| Formula | Case | Functional | Remark | Result |
|---|---|---|---|---|
| BuNH2 adsorbed on Si0.5Ge0.5(100)-(2×1), with one H on each dimer atom | molecular adsorption, coverage 0.82 nm⁻² | HSE06-D3//r2SCAN+rVV10 | not checked against measurements; one random arrangement of the alloy | E<sub>slab</sub>+ads − E<sub>slab</sub> − E<sub>ads</sub>,free -0.45 eV |
| NH3 adsorbed on Mo(110) precovered with 3.6 Br per nm² | 1.12 nm² cell | optB88-vdW//rev-vdW-DF2 | the same calculation in rev-vdW-DF2 missed its lab check on clean surfaces | chemisorption or physisorption energy (negative if bound) -1.11 eV; coverage-induced change in adsorption energy from the clean surface (positive if weaker) 0.01 eV |
| YCp3 adsorbed on hydroxylated α-Al2O3(0001), with 15.3 bridging OH per nm² | molecular adsorption, coverage 0.73 nm⁻² | rev-vdW-DF2//r2SCAN+rVV10 | not checked against measurements | E<sub>slab</sub>+ads − E<sub>slab</sub> − E<sub>ads</sub>,free -0.80 eV |
| AlMe2Cl adsorbed on fluorinated bixbyite Y2O3(111), with 9.3 F per nm² | molecular adsorption, coverage 0.52 nm⁻² | RPBE-D3//r2SCAN+rVV10 | not checked against measurements; one of several forms of this termination; counts from the monomer, though the vapour can be largely dimers | E<sub>slab</sub>+ads − E<sub>slab</sub> − E<sub>ads</sub>,free -2.05 eV |
| TiCl<sub>4</sub>-adsorbed hydroxylated m-HfO<sub>2</sub> (001) surface, 7.6 bridging OH groups/nm² | molecular adsorption, coverage 0.95 nm⁻² | HSE06-D3//r2SCAN+rVV10 | not checked against measurements | E<sub>slab</sub>+ads − E<sub>slab</sub> − E<sub>ads</sub>,free -2.40 eV |
| H<sub>2</sub>O adsorbed on the (110) facet of tetragonal-phase MoSi<sub>2</sub> terminated by molybdenum and silicon | - | rev-vdW-DF2 | this method missed its lab check | chemisorption or physisorption energy (negative if bound) -0.72 eV |
| CH2NH adsorbed on Ru(0001) | - | RPBE//rev-vdW-DF2 | the same calculation in rev-vdW-DF2 missed its lab check | chemisorption or physisorption energy (negative if bound) -1.05 eV; ΔE<sub>f</sub> (vs. CH<sub>4</sub>(g), NH<sub>3</sub>(g), H<sub>2</sub>(g)) 1.41 eV |
| TaCl5 adsorbed on bare α-quartz SiO2(0001), closed by siloxane bridges | coverage 0.70 per nm², intact | r2SCAN+rVV10 | not checked against measurements | E<sub>slab</sub>+ads − E<sub>slab</sub> − E<sub>ads</sub>,free -0.42 eV |
| HNEtMe adsorbed on bare Ge(100), with buckled dimers (p(2×2)) | molecular adsorption, coverage 0.78 nm⁻² | HSE06-D3//r2SCAN+rVV10 | the same calculation in r2SCAN+rVV10 missed its lab check | E<sub>slab</sub>+ads − E<sub>slab</sub> − E<sub>ads</sub>,free -1.67 eV |
| C<sub>2</sub>H<sub>2</sub>(ads) on Rh(211) | - | RPBE//rev-vdW-DF2 | the same calculation in rev-vdW-DF2 missed its lab check | chemisorption or physisorption energy (negative if bound) -2.25 eV; formation energy relative to CH<sub>4</sub>(g) and H<sub>2</sub>(g) 2.29 eV |
| PH<sub>3</sub> adsorbate on a substrate-free WSe<sub>2</sub> monolayer | molecular adsorption, coverage 0.66 nm⁻² | RPBE-D3//r2SCAN+rVV10 | not checked against measurements | E<sub>slab</sub>+ads − E<sub>slab</sub> − E<sub>ads</sub>,free -0.21 eV |
| pyridine adsorbed on Si(111), with one H on each top Si atom | coverage 0.87 per nm², intact | RPA@PBEsol//r2SCAN+rVV10 | not checked against measurements | E<sub>slab</sub>+ads − E<sub>slab</sub> − E<sub>ads</sub>,free -0.26 eV |
| HfI4 adsorbed on TiN(111), with a full layer of NH in the places of the next N | coverage 1.08 per nm², intact | rev-vdW-DF2 | not checked against measurements; an idealized termination | E<sub>slab</sub>+ads − E<sub>slab</sub> − E<sub>ads</sub>,free -1.71 eV |
| SiMe2(NMe2)2 adsorbed on bare CoSi2(111), ending in a Si-Co-Si trilayer | molecular adsorption, coverage 0.91 nm⁻² | rev-vdW-DF2 | not checked against measurements | E<sub>slab</sub>+ads − E<sub>slab</sub> − E<sub>ads</sub>,free -1.05 eV |
| SiH(NMe2)3 adsorbed on β-Si3N4(0001) with 6.0 F and 6.0 NH per nm² | coverage 0.67 per nm², intact | HSE06-D3//r2SCAN+rVV10 | not checked against measurements | E<sub>slab</sub>+ads − E<sub>slab</sub> − E<sub>ads</sub>,free -0.73 eV |
| F adatom on freestanding monolayer MoS<sub>2</sub> | surface coverage 0.72 /nm² | r2SCAN+rVV10 | not checked against measurements | E<sub>slab</sub>+ads − E<sub>slab</sub> − E<sub>ads</sub>,free -1.39 eV; adsorption energy E<sub>ads</sub>, with ½ E(F<sub>2</sub>) as the adsorbate reference -0.53 eV |